crystal; space group; system; experiment; functional; WF [eV]
Cs(110) surface; Im-3m, no. 229; -; work function = 2.18 eV (bcc, single crystal, (110) face); r2SCAN+rVV10; 2.10
Fe3TiN4(10-14) surface; R-3m, no. 166; -; -; r²SCAN; 5.16
HfIn(111) surface; Cmcm, no. 63; -; -; GGA-PBEsol; 4.33
ScHf5N3; C2/m; (010) surface; -; r²SCAN; 3.53
ScNi; Cmcm; (101) surface, no spin; -; r²SCAN; 3.43
CsPt2Te3(100) surface; Pmmn, no. 59; -; -; r2SCAN+rVV10; 5.26
Mn2Fe7Si3(10-10) surface; P-3m1, no. 164; -; -; r²SCAN; 4.22
Y3Ge2; R-3; (10-10) surface; -; GGA-PBEsol; 3.40